DFT results

AMSET without the carriers' screening of phonons (r2SCAN's bands fitted to HSE06's, with spin-orbit coupling) run on Ga4SnSb2Se in #121 finished: p-type conductivity at p = 10¹⁹ cm⁻³ and 600 K (AMSET) = 132 S/cm, hole mobility at p = 10¹⁹ cm⁻³ and 600 K (AMSET) = 82 cm2/V·s